Computed values

LiZnAl6 [Fm-3m]
functional: PBEsol
logarithmically averaged phonon energy ħω_log: 21.8 meV
clean-limit London penetration depth: 25 nm
superconducting coherence length in the clean limit: 912 nm
superconducting gap anisotropy on the Fermi surface: 25 %
product λ⟨ω²⟩ of EPC constant and mean square phonon frequency: 334 meV²

Ti3Se4S2 [P-3m1]
functional: PBEsol
logarithmically averaged phonon energy ħω_log: 17.1 meV
clean-limit London penetration depth: 91 nm
superconducting coherence length in the clean limit: 1527 nm
product λ⟨ω²⟩ of EPC constant and mean square phonon frequency: 167 meV²